Simulation summary

formula; symmetry; system; functional; remark; result
lithium persulfide; F-43m, no. 216; -; DFT-r2SCAN; -; "density of states within about 0.2 eV of the Fermi level 1.464 states/eV per atom; mean Fermi velocity 2.751 10⁵ m/s; energy relative to the P63/mmc structure 716.4 meV/atom"
phi-AgIn2; I4/mcm, no. 140; under uniaxial strain of +1% in the [110] direction; DFT-r2SCAN; -; density of states within about 0.2 eV of the Fermi level 0.381 states/eV per atom
1T-niobium disulphide; -; -; LDA (VWN); -; "density of states within about 0.2 eV of the Fermi level 0.609 states/eV per atom; mean Fermi velocity 4.432 10⁵ m/s"
Co6PtNi; Pmm2; -; MGGAC; -; "density of states within about 0.2 eV of the Fermi level 0.720 states/eV per atom; spin polarisation near the Fermi level -62.31 %; largest spin moment on one atom 1.964 μB"
Ag3PTe4; P-43m; -; TASK; -; density of states within about 0.2 eV of the Fermi level 0.351 states/eV per atom
D022 TaPd3; I4/mmm, no. 139; under uniaxial strain of +2.4% in the [100] direction; DFT-PBEsol; -; "density of states within about 0.2 eV of the Fermi level 0.368 states/eV per atom; mean Fermi velocity 5.190 10⁵ m/s; energy relative to the unstrained cell 4.492 meV/atom; uniaxial stress, positive in tension 4.129 GPa"
WSn2S5Se; Cm, no. 8; -; TM; -; density of states within about 0.2 eV of the Fermi level 0.246 states/eV per atom
zirconium monoboride; Pnma, no. 62; -; DFT-PBEsol; -; "density of states within about 0.2 eV of the Fermi level 0.653 states/eV per atom; shear modulus (Hill average) 140.1 GPa; Young's modulus (Hill average) 333.3 GPa; Poisson's ratio (Hill average) 0.189; longitudinal speed of sound in a polycrystal 7.551 km/s; transverse speed of sound in a polycrystal 4.675 km/s"
Li4MnTe4; I-42m; -; SCAN; -; "density of states within about 0.2 eV of the Fermi level 0.347 states/eV per atom; spin polarisation near the Fermi level 99.79 %; largest spin moment on one atom 3.793 μB"
Mn2Mo3Pt2Ni3; P4/mmm; +2% biaxial strain in the (110) plane, other dimensions held; DFT-r2SCAN; doubtful: the cells may be in different spin or electronic states, so their differences needn't come from the stated change; "density of states within about 0.2 eV of the Fermi level 0.693 states/eV per atom; spin polarisation near the Fermi level -4.55 %"
V6WPd; I4/mmm, no. 139; -; DFT-PBEsol; -; "density of states within about 0.2 eV of the Fermi level 0.803 states/eV per atom; shear modulus (Hill average) 86.99 GPa; Young's modulus (Hill average) 230.9 GPa; elastic constant C11 336.5 GPa; elastic constant C12 172.7 GPa; elastic constant C13 159.4 GPa"
Ti2CrIr2CuGa2; P-4m2, no. 115; -; DFT (LDA); -; "density of states within about 0.2 eV of the Fermi level 0.570 states/eV per atom; spin polarisation near the Fermi level -45.77 %; largest spin moment on one atom 1.032 μB"